{"formula": "amorphous Si3N4 with 4.3 NH2 and 4.3 NH per 100 Å² of surface", "case": "reaction N-H* + MoCl5 → N-MoCl4* + HCl at a full inhibitor layer of 1,2,4-triazole (bound by triazole + NH2* → C2H2N3* + NH3; 3.4 per nm²), surface cell area 1.16 nm², p = 10 Pa", "xc": "transition-state theory on rev-vdW-DF2//r2SCAN+rVV10", "remark": "not checked against measurements; its edge-sharing tetrahedra may be unusually reactive; one patch of a glass that a learned potential made; the slab has a lower form; with estimated vibrations", "lg(k/s⁻¹) for the reaction starting from the adsorbed state, 400 °C": -9.2}
{"formula": "an O vacancy in amorphous In-Ga-Zn oxide (In:Ga:Zn = 1:2:1)", "case": "171-atom sample no. 7", "xc": "r²SCAN", "remark": "a learned potential made the glass; not checked against measurements; the RPA puts such levels lower in energy", "energy of the conduction band minimum relative to the (+2/0) transition level, between each charge state's most favourable site [eV]": -0.39}
{"formula": "gas-phase EI fragmentation SnH3Cl + e⁻ → [SnH3]⁺ + Cl + 2e⁻", "xc": "CCSD(T)//ωB97X-D3(BJ)", "remark": "not checked against measurements", "thermochemical reaction threshold ΔE(0 K) [eV]": 11.55}
{"formula": "dicobalt hexacarbonyl tert-butylacetylene adsorbed on hydroxylated anatase TiO2(001), with 4.7 terminal OH per nm²", "case": "molecular adsorption, coverage 0.78 nm⁻²", "xc": "RPBE-D3//r2SCAN+rVV10", "remark": "not checked against measurements; the real surface's reconstruction is left out", "binding energy to the surface (negative if bound) [eV]": -1.07}
{"formula": "InGaZnO4 in a low-density amorphous state at 4.75 g/cm³", "case": "Zn atom (bonded to 3 O; 3.69 Å from the defect) at interstitial H (charge -1; as a hydroxyl; nearest metals Ga at 2.3 Å, Zn at 2.4 Å, In at 2.6 Å, Zn at 2.9 Å and In at 3.0 Å)", "xc": "r²SCAN", "remark": "such values missed their lab check; a learned potential made the glass; metals trap two of the electrons, and in HSE06 such forms are almost never as stable as charge +1", "⁶⁷Zn NMR quadrupolar coupling parameter C_Q [MHz]": 48.8, "quadrupolar asymmetry parameter ηQ": 0.55}
{"formula": "gas-phase oxidative addition NbCp(CO)3 + HCl → NbHCpCl(CO)3", "xc": "PW6B95-D3(BJ)//ωB97X-D3(BJ)", "remark": "the same calculation in ωB97M-V missed its lab check on transition metals' reaction enthalpies", "ΔrH(298 K) [kJ/mol]": -160.5}
{"formula": "clean Al(100)", "case": "recoil ejection of Al from the surface, kick 50° from the outward normal at a random open azimuth to the Al atom, which has 8 Al-Al bonds to the surface and is outermost, 1.27 nm² cell at 0 K", "xc": "r²SCAN", "remark": "this method missed its lab check on differences between elements' cohesive energies", "frozen-geometry removal energy E_rem of neutral Al [eV]": 4.20}
{"formula": "methyl-terminated OSG (SiCOH) with Me/Si ≈ 0.67 (Si27C18O45H54 cell)", "case": "reaction Si-O + NH3 → Si-NH2 + H-O of one molecule with one Si-O bond, one bond chosen as representative, 1.63 Å long, coordination 3 O + 1 C at the attacked Si and 2 Si at the leaving O, angle at that O 148°", "xc": "transition-state theory on r2SCAN+rVV10", "remark": "not checked against measurements; the glass is a bond-switching model; may be several orders of magnitude too high; rough, as the saddle's unstable mode wasn't resolved; no tunnelling or back reaction", "log10 of the reaction rate constant k in s⁻¹ at 25 °C, starting from the molecular precursor state beside the bond": -20.5, "common logarithm of the rate per bond in s⁻¹ at sorption equilibrium with 1 bar of gas at 25 °C": -24.6}
{"formula": "amorphous In-Ga mixed oxide with a molar In-to-Ga ratio of 1:1", "case": "Ga atom (bonded to 4 O; 3.34 Å from the defect) at interstitial H (charge -1; as a hydroxyl; nearest metals In at 2.7 Å, In at 2.7 Å, Ga at 2.9 Å, In at 3.0 Å and In at 3.0 Å)", "xc": "HSE06 on r2SCAN geometries", "remark": "such values missed their lab check; a learned potential made the glass; metals trap two of the electrons, and in HSE06 such forms are almost never as stable as charge +1", "quadrupole interaction constant C_Q of the ⁷¹Ga nucleus [MHz]": -17.0}
{"formula": "the gas-phase abstraction WH2Cp2 + CH3 → WHCp2 + CH4", "xc": "transition-state theory with Eckart tunneling on r2SCAN-D4//ωB97X-D3(BJ)", "remark": "not checked against measurements; strong spin-orbit coupling is left out", "log₁₀[k∞(100 °C)/(cm³ molec⁻¹ s⁻¹)]": -12.9, "log₁₀[k∞(200 °C)/(cm³ molec⁻¹ s⁻¹)]": -12.7, "log₁₀[k∞(300 °C)/(cm³ molec⁻¹ s⁻¹)]": -12.6, "log₁₀[k∞(400 °C)/(cm³ molec⁻¹ s⁻¹)]": -12.5}
{"formula": "Si on Al's site in a stack of amorphous Al2O3 between TiN(001) electrodes with 5.2 more O per nm²", "case": "2.2 Å from the terminating plane of the electrode at interface 1, local bonding 1 N + 5 O, density per area 8.6×10¹³ cm⁻²", "xc": "HSE06", "remark": "one site in one model; a hybrid's energy for a metal is a doubtful reference; not checked against measurements", "formation energy at the electrode's Fermi level (against Si and fcc Al) [eV]": 1.48}
{"formula": "ordered Hf0.5Zr0.5O2", "sg": "P-1", "case": "interstitial silicon atom (Si(i)), atomically ordered alloy", "xc": "HSE06", "nearest-neighbor Si-O distance (charge state +4) [angstrom]": 1.69, "nearest-neighbor Si-O distance (charge state +2) [angstrom]": 1.67, "nearest-neighbor Si-O distance (charge state 0) [angstrom]": 1.78}